Computed values

formula & symmetry & theory & volume [Å³/atom] \\
\hline
rhombohedral Y2CTe & #166 & DFT-r2SCAN & 22.4 \\
monoclinic bismuth nickel manganese oxide (Bi2NiMnO6) & #15 & r2SCAN+U & 11.7 \\
ZrTe4 & P21/m & r2SCAN+rVV10 & 32.5 \\
orthorhombic Ni5VO4(BO3)2 & #26 & r2SCAN+U & 9.3 \\